Calculated properties

CoScBC (space group Pmm2), 3/3 SL | HISS | computed electronic band gap: 0.00 eV
Ir2Ti2Gd (space group I4/mmm) | DFT-HSE06 | computed electronic band gap: 0.00 eV
ZnCoFeSi (space group Pmma), 2/2 SL | PBEsol+SOC | computed electronic band gap: 0.00 eV
Sr2HgSn (space group P4/mmm) | DFT-PBEsol | computed electronic band gap: 0.00 eV